First-principles data

α-aluminium oxide, Ge substitutional on Al paired with an Al-site vacancy (Ge_Al–V_Al), charge +1, spin 3/2, about C3 symmetry; DD-PBE0 on HSE06 geometries (remark: a state with opposed spins is lower; the ground state is unsure); net spin on all the Al atoms: -0.04 electrons; net spin on all the Ge atoms: 0.00 electrons; net spin on all the O atoms: 3.04 electrons